{"formula": "the gas-phase dissociative electron attachment e⁻ + Zr(NMe2)2(OH)2 → Zr(NMe2)(OH)2 + NMe2⁻", "xc": "PBE0-D3(BJ)//ωB97X-D3(BJ)", "remark": "not checked against measurements", "thermochemical onset at 0 K [eV]": 3.13}
{"formula": "electron-impact ion-pair formation from gas-phase SeI4 giving SeI3⁺ and I⁻", "xc": "CCSD(T)//ωB97X-D3(BJ)", "remark": "not checked against measurements", "thermochemical onset at 0 K [eV]": 5.11}
{"formula": "gas-phase electron-impact dissociative ionization FeH2(CO) + e⁻ → FeH2⁺ (rearranged) + CO + 2e⁻", "xc": "ωB97M-V//ωB97X-D3(BJ)", "remark": "not checked against measurements; unsure, as CCSD(T) disagrees; a ground state's spin is unsure", "thermochemical onset at 0 K [eV]": 7.97}
{"formula": "gas-phase dissociative ionization e⁻ + CuCp(N2) → CuCp⁺ + N2 + 2 e⁻", "xc": "B2GP-PLYP-D3(BJ)//ωB97X-D3(BJ)", "remark": "not checked against measurements", "thermochemical onset at 0 K [eV]": 8.81}
{"formula": "the gas-phase ion-pair formation e⁻ + BMe2Cl → BMeCl⁺ + CH3⁻ + e⁻", "xc": "CCSD(T)//ωB97X-D3(BJ)", "remark": "not checked against measurements", "thermochemical onset at 0 K [eV]": 11.08}
{"formula": "OAc⁻ + ZnCl fragmentation channel in DEA to gaseous ZnCl(OAc)", "xc": "PBE0-D3(BJ)//ωB97X-D3(BJ)", "remark": "not checked against measurements", "thermochemical onset at 0 K [eV]": 1.11}
{"formula": "the gas-phase ion-pair formation e⁻ + InOI → InO⁺ (as loosely held pieces) + I⁻ + e⁻", "xc": "r²SCAN-D4//ωB97X-D3(BJ)", "remark": "not checked against measurements", "thermochemical onset at 0 K [eV]": 8.44}
{"formula": "gas-phase dissociative electron attachment e⁻ + Te(OH)(OEt) → Te(OH) + OEt⁻", "xc": "PBE0-D3(BJ)//ωB97X-D3(BJ)", "remark": "not checked against measurements", "thermochemical onset at 0 K [eV]": 0.74}
{"formula": "MoF2 + S⁺ + 2e⁻ channel in the electron ionization of gas-phase MoSF2", "xc": "PBE0-D3(BJ)//ωB97X-D3(BJ)", "remark": "not checked against measurements", "thermochemical onset at 0 K [eV]": 14.98}
{"formula": "the gas-phase dissociative ionization e⁻ + InF2I → InF2 + I⁺ + 2 e⁻", "xc": "CCSD(T)//ωB97X-D3(BJ)", "remark": "not checked against measurements", "thermochemical onset at 0 K [eV]": 12.85}
{"formula": "the gas-phase dissociative ionization e⁻ + Si(tBu)Cl3 → Si(tBu)Cl2 + Cl⁺ + 2 e⁻", "xc": "PBE0-D3(BJ)//ωB97X-D3(BJ)", "remark": "not checked against measurements", "thermochemical onset at 0 K [eV]": 17.66}
{"formula": "gas-phase EI fragmentation BCl(OH2) + e⁻ → [B(OH2)]⁺ + Cl + 2e⁻", "xc": "r²SCAN-D4//ωB97X-D3(BJ)", "remark": "not checked against measurements", "thermochemical onset at 0 K [eV]": 11.50}
{"formula": "gas-phase ion-pair formation e⁻ + GeMe2(SiH3) → GeMe2⁺ + SiH3⁻ + e⁻", "xc": "ωB97M-V//ωB97X-D3(BJ)", "remark": "not checked against measurements", "thermochemical onset at 0 K [eV]": 8.26}
{"formula": "gas-phase dissociative electron attachment e⁻ + MgMe(NH2) → MgMe + NH2⁻", "xc": "ωB97M-V//ωB97X-D3(BJ)", "remark": "not checked against measurements", "thermochemical onset at 0 K [eV]": 3.00}
{"formula": "gas-phase dissociative ionization e⁻ + BMe2(OAc) → BMe(OAc)⁺ + CH3 + 2 e⁻", "xc": "ωB97M-V//ωB97X-D3(BJ)", "remark": "not checked against measurements", "thermochemical onset at 0 K [eV]": 9.93}
{"formula": "gas-phase dissociative ionization e⁻ + ZnEt2(PMe3) → ZnEt(PMe3) + C2H5⁺ + 2 e⁻", "xc": "r²SCAN-D4//ωB97X-D3(BJ)", "remark": "not checked against measurements", "thermochemical onset at 0 K [eV]": 10.84}
{"formula": "HfCl + Br⁺ + 2e⁻ channel in the electron ionization of gas-phase HfClBr", "xc": "B2GP-PLYP-D3(BJ)//ωB97X-D3(BJ)", "remark": "not checked against measurements; includes a large, rough spin-orbit shift; spin-contaminated", "thermochemical onset at 0 K [eV]": 16.27}
{"formula": "gas-phase ion-pair formation e⁻ + AuMe(CO) → Au(CO)⁺ + CH3⁻ + e⁻", "xc": "B2GP-PLYP-D3(BJ)//ωB97X-D3(BJ)", "remark": "not checked against measurements", "thermochemical onset at 0 K [eV]": 11.10}
{"formula": "electron-induced fragmentation of a free Pt(PF3) molecule into a singly charged platinum cation, neutral PF3 and 2 outgoing electrons", "xc": "CCSD(T)//ωB97X-D3(BJ)", "remark": "not checked against measurements; includes a large, rough spin-orbit shift", "thermochemical onset at 0 K [eV]": 11.88}
{"formula": "gas-phase dissociative ionization e⁻ + ZnH(OtBu) → ZnH⁺ + OtBu + 2 e⁻", "xc": "r²SCAN-D4//ωB97X-D3(BJ)", "remark": "not checked against measurements", "thermochemical onset at 0 K [eV]": 11.76}
{"formula": "gas-phase dissociative ionization e⁻ + CuCp(thf) → CuCp + THF⁺ + 2 e⁻", "case": "thf: tetrahydrofuran", "xc": "PBE0-D3(BJ)//ωB97X-D3(BJ)", "remark": "not checked against measurements", "thermochemical onset at 0 K [eV]": 10.14}
{"formula": "electron-induced fragmentation of a free In(OSiH3) molecule into a singly charged indium cation, neutral SiH3O and 2 outgoing electrons", "xc": "CCSD(T)//ωB97X-D3(BJ)", "remark": "not checked against measurements", "thermochemical onset at 0 K [eV]": 10.26}
{"formula": "gas-phase dissociative electron attachment e⁻ + IrCp(CO)(PMe3) → Ir(CO)(PMe3)⁻ + Cp", "xc": "PBE0-D3(BJ)//ωB97X-D3(BJ)", "remark": "not checked against measurements", "thermochemical onset at 0 K [eV]": 3.12}
{"formula": "electron ionization of gaseous FeI(CO)2 with neutral loss of FeI(CO) to leave CO⁺ and 2 free electrons", "xc": "PBE0-D3(BJ)//ωB97X-D3(BJ)", "remark": "not checked against measurements", "thermochemical onset at 0 K [eV]": 14.82}